DFT results

Within DFT-HSE06, the Al interstitial in ferroelectric NbLiO3 (chemical potentials referenced to the elemental phases) (remark: a lower state may be missing; the guest may have taken a host atom's site; not checked against measurements) is found to have an energy of defect formation with the Fermi level at the gap centre of -5.41 eV, a stable charge state q at midgap EF of 3 e, an E_form at the VBM (q = +3) of -13.26 eV, an E_form at the VBM (q = +2) of -8.85 eV and an E_form at the VBM (q = +1) of -3.86 eV. the gas-phase dissociative ionization e⁻ + AlH3(PMe3) → AlH3⁺ + PMe3 + 2 e⁻ was studied in CCSD(T)//ωB97X-D3(BJ) (remark: not checked against measurements), where its thermodynamic threshold (T = 0 K) equals 11.55 eV. Within optB88-vdW//rev-vdW-DF2, the elementary step *Al(CH3)3Br + *MoO2Br → *Al(CH3)2Br + *MoO2(CH3)Br on the Mo(110) surface (remark: the same calculation in rev-vdW-DF2 missed its lab check; an adsorbate has partly split; a pose with a barely broken bond is lower; the path may rise further; only an estimate, as no saddle converged; a reactant or product has no intact minimum; further bonds break past the saddle) is found to have an activation energy relative to the separately adsorbed reactants of 0.98 eV. The etch step (*N)2SiF2 + COF2(g) → (*N)SiF3 + *N(COF) (COF2 breaking the Si-N back bond; once the site has reacted with 1 HF; the site also has a dative bond to *NH2) on β-Si3N4(0001) with 6.0 NH2 and 6.0 NH per nm² (1.50 nm² cell) was studied in r2SCAN+rVV10, where its Si-F distance at the transition state (a bond that the reaction forms) equals 2.44 Å, its N-C distance at the transition state (a bond that the reaction forms) equals 1.79 Å, its scissile F–C bond length in the transition structure equals 1.43 Å and its scissile Si–N bond length in the transition structure equals 1.99 Å. interstitial H in amorphous InGaZnO4 of low density (5.24 g/cm³) (mean over samples, Fermi level at the conduction band minimum, against ½H2) was studied in DD-PBE0 (remark: a learned potential made the glass; not checked against measurements), where its E_f at the most stable site (q = +1) equals -0.45 eV and its energy of formation at the most favourable site (charge -1, only the hydride included at -1) equals -0.16 eV. a freestanding 10-cation-layer (010) slab cleaved from bulk C2/m β-Ga2O3 (indexing cell 12.2 Å × 3.0 Å × 5.8 Å, O-to-NH substitution density of 3 per 69 Å² per side) was studied in r2SCAN+rVV10 (remark: not checked against measurements), where its d_1,2 (cation layers numbered from the surface, mean of both surfaces) equals 1.295 Å, its d_2,3 (cation layers numbered from the surface, mean of both surfaces) equals 1.646 Å, its d_3,4 (cation layers numbered from the surface, mean of both surfaces) equals 1.454 Å, its d_4,5 (cation layers numbered from the surface, mean of both surfaces) equals 1.571 Å and its d_5,6 (cation layers numbered from the surface, mean of both surfaces) equals 1.475 Å. An O atom (neighbours Ga at 1.86 Å (which has 4 O), In at 2.11 Å (5 O), In at 2.22 Å (5 O); 3.56 Å from the defect) at an O vacancy holding one H (charge -1; as H on metal; the missing O was bonded to 4 In; nearest metals In at 1.9 Å, In at 2.0 Å, In at 2.3 Å, In at 2.3 Å and Ga at 3.5 Å) in a-In–Ga–Zn–O with cation ratio In:Ga:Zn = 3:1:2 was studied in DFT-r2SCAN (remark: not checked against measurements; a learned potential made the glass; metals trap two of the electrons, and in HSE06 such forms are almost never as stable as charge +1; without the cell's charged background, about 0.2 eV higher per unit of positive charge; with the core hole its sign may differ), where its initial-state O 1s core-level binding energy shift relative to the O average in the defect-free film equals -0.10 eV and its O 1s BE shift (initial state only, same atom, defective minus pristine) equals -0.56 eV. A surface Co atom (bonded to 9 Co, and to C and W of the adsorbate; level with the adsorbate-free surface's top heavy atom; one of 2 alike) beside reacted W(CO)6 (split into C5O5W (on Co) and CO (on Co)) on bare Co(0001) (coverage 1.19 per nm²) was studied in RPBE ΔSCF on r2SCAN+rVV10 geometries (remark: its lab check passed, but had no case like this; other products may be lower; about the mean of a spin-split line), where its Co 2p3/2 chemical shift referenced to the substrate's own Co 2p3/2 line equals 0.02 eV. Mo(CO)6 adsorbed on a full inhibitor layer of trimethylamine (bound by NMe3 → C3H8N* + ½ H2; 3.4 per nm²) on bare W(110) surface (supercell area 1.48 nm², p_gas = 10 Pa) was studied in transition-state theory on rev-vdW-DF2//r2SCAN+rVV10 (remark: not checked against measurements; with estimated vibrations), where its log10 θeq of the intact molecule at 250 °C, neglecting reactions equals -9.5. the reaction BO* → B* + O* on Co/Si-terminated CoSi(100) was studied in RPBE//rev-vdW-DF2, where its reaction barrier measured from the adsorbed reactant equals 1.67 eV. Within r2SCAN+rVV10, the band of the O-H stretch of OH bonded to Si (2 modes per cell) at the reacting site before the step O-H* + Ru(EtCp)(dmpd) → O-Ru(EtCp)* + Hdmpd (dmpd = 2,4-dimethylpentadienyl) on α-cristobalite SiO2(101) with 4.9 single silanols per nm² (1.6 nm² cell) (remark: not checked against measurements) is found to have an infrared band strength per cell for out-of-plane polarisation of 8.9 km/mol. CNH2* → NH2* + C* on the Mo/N-terminated β-Mo2N(001) surface was studied in r2SCAN+rVV10//rev-vdW-DF2 (remark: the same calculation in rev-vdW-DF2 missed its lab check), where its reaction barrier measured from the adsorbed reactant equals 0.59 eV. Within rev-vdW-DF2//r2SCAN+rVV10, aniline adsorbed on bare NiAl(110) surface (slab cell with a surface area of 0.92 nm²) (remark: not checked against measurements) is found to have a ΔE_ads for the molecularly adsorbed state (negative = stable) of -0.98 eV. a neutral Sc atom interacting with a neutral Ir atom in vacuum (lowest state found, referenced to the free atoms) was studied in scalar-relativistic Hartree-Fock (remark: not checked against measurements; lacks spin-orbit coupling, which matters here), where its pair potential V(r) at r = 1.6 Å equals 6.109 eV and its pair potential V(r) at r = 1.8 Å equals 2.153 eV. Within DFT (LDA), Sc-doped polar orthorhombic ZrO2 (Pca2₁) with Sc on 6.25% of cation sites and charge-compensating vacancies on 1.56% of O sites ((001) film, -3% biaxial strain, one Zr30Sc2O63 SQS, lowest-barrier unconstrained switching path found, 32 f.u.) (remark: not checked against measurements; the path passes a structure below both polar states) is found to have an energy barrier for polarization reversal of 25.7 meV per formula unit. Within PBEsol + Boltzmann transport with a constant relaxation time, fcc Pb (structure optimized with r2SCAN) (remark: the same calculation in r2SCAN missed its lab check on Hall coefficients for a constant mean free path; the mean Hall coefficient's sign depends on the scattering that is assumed) is found to have a 295 K ordinary Hall coeff. (low field, − for electrons, + for holes) of -0.176 ×10⁻¹⁰ m³/C. the gas-phase reaction GaMe2(NSi2H6) → GaMe2 + NSi2H6 (NSi2H6: disilylamido) was studied in a collision-limit estimate on ωB97M(2)//PBE0-D3(BJ) (remark: not checked against measurements), where its upper bound on log10(k∞/s⁻¹) at 200 °C equals -27.8, its upper bound on log10(k∞/s⁻¹) at 300 °C equals -19.5 and its upper bound on log10(k∞/s⁻¹) at 400 °C equals -13.8. gaseous Ti(NCO)4⁺ (doublet, cation of: tetrakis(isocyanato)titanium) was studied in ωB97X-D3(BJ), where its q_Hirshfeld(Ti) equals 0.78 e, its least positive Hirshfeld charge on one isocyanato ligand equals -0.05 e, its most positive Hirshfeld charge on one isocyanato ligand equals 0.35 e, its Hirshfeld Nα − Nβ for the Ti atom equals -0.03, its lowest Hirshfeld spin population on one isocyanato ligand equals 0.01 and its highest Hirshfeld spin population on one isocyanato ligand equals 0.91. The reaction O-H* + Ru(tmm)(CO)3 → O-Ru(CO)3(tmm·H)* (Ru(tmm)(CO)3 = tricarbonyl(trimethylenemethane)ruthenium) at a full inhibitor layer of ethanol (bound by EtOH + OH* → C2H5O* + H2O; 5.9 per nm²), less one molecule per cell, on amorphous HfO2 with 6.7 OH per nm² (1.19 nm² cell, gas at 10 Pa) was studied in transition-state theory on optB88-vdW//r2SCAN+rVV10 (remark: not checked against measurements; from a constrained structure, not a true saddle; one patch of a glass that a learned potential made; the product can fall back, so it assumes a further step that takes 1 s; with estimated vibrations), where its log10 of the site-normalized net reaction rate in s⁻¹ at 150 °C, with competing channels neglected equals -28.2, its log10 of the site-normalized net reaction rate in s⁻¹ at 250 °C, with competing channels neglected equals -25.6 and its log10 of the site-normalized net reaction rate in s⁻¹ at 350 °C, with competing channels neglected equals -23.8. Within rev-vdW-DF2, an antiparallel bilayer of ZrSe2 in AbC AcB stacking (at +2% biaxial strain, sites lettered from the bottom, anions in capitals) (remark: not checked against measurements) is found to have a Δφ (electrostatic potential in vacuum, above minus below) of 70.1 mV, an interlayer shear mode frequency in the rigid-layer approximation of 13.5 cm-1, a rigid-layer LBM frequency of 31.8 cm-1 and an interlayer electrostatic potential difference (top minus bottom, averaged over each layer's atoms) of 59.2 mV. Within PBE0-D3(BJ)//ωB97X-D3(BJ), an intermediate of the gas-phase ligand exchange WOF4 + AlCl3 → WOClF3 + AlCl2F (singlet, with both the old and the new bonds) (remark: not checked against measurements) is found to have a ΔH_298 with respect to the isolated reactants of -100.3 kJ/mol. gaseous GeH3(NEtMe) (name: (ethylmethylamino)germane) was studied in ωB97M-V//ωB97X-D3(BJ), where its weight of N-centered 2p orbitals in the vertical-ionization hole orbital equals 70 %, its weight of H-centered 1s orbitals in the vertical-ionization hole orbital equals 21 %, its weight of C-centered 2p orbitals in the vertical-ionization hole orbital equals 5 % and its r.m.s. radius of the orbital that loses an electron on vertical ionisation equals 1.6 Å. the aqueous cleavage of the Si-O bond of Si(OH)2-O in the ring Si(OH)2O(Si(OH)2O)3 (a cluster model of SiO2) by acid hydrolysis with H3O⁺ (associative attack at 1 molar etchant, with 3 more water molecules included explicitly) was studied in PBE0-D3(BJ)/SMD//B3LYP-D4 (remark: this method missed its lab check; probably too high, as the hydronium must stay beside the bond), where its free energy of the pre-reaction complex with respect to the isolated reactants at 25 °C equals 7.0 kJ/mol, its Gibbs free energy of the first intermediate (adduct) relative to the separated reactants at 25 °C equals 68.1 kJ/mol, its second-intermediate free energy referenced to the free reactants (adduct, 25 °C) equals 80.2 kJ/mol, its Gibbs free energy change from the isolated reactants to the third transition state (coupled Si-O cleavage and H transfer) at 25 °C equals 84.1 kJ/mol and its ΔG(separated reactants → product complex) at 25 °C equals 30.0 kJ/mol. the gas-phase dissociative electron attachment e⁻ + CF2=CFCH=CH2 → CF2CFCHCH⁻ + H (parent molecule: 1,1,2-trifluoro-1,3-butadiene) was studied in PBE0-D3(BJ)//ωB97X-D3(BJ) (remark: not checked against measurements), where its thermodynamic threshold (T = 0 K) equals 3.38 eV.